formula & symmetry & case & theory & ΔE (PBEsol) with respect to the trial's reported lower-lying structure [meV atom⁻¹] \\
\hline
NaZnP & P4/nmm & compare: structure & PBEsol against the same structure & 2 \\
CaCdSn & P-62m & compare: structure & PBEsol against the same structure & 15 \\
calcium difluoride (CaF$_{2}$) & Pnma & compare: structure & PBEsol against the same structure & 42 \\
MgPtGe & F-43m & compare: structure & PBEsol against the same structure & 70 \\
CaMg2Bi2 & P63/mmc & compare: structure & PBEsol against the same structure & 50 \\
rock-salt scandium monosulphide & Fm-3m & compare: structure & PBEsol against the same structure & 19 \\
TiS & P63/mmc & compare: structure & PBEsol against the same structure & 50 \\
ordered Hf$_{0.5}$Zr$_{0.5}$N & R-3m & compare: structure & PBEsol against the same structure & 28 \\
CaCu$_{4}$P$_{2}$ & R-3m & compare: structure & PBEsol against the same structure & 47 \\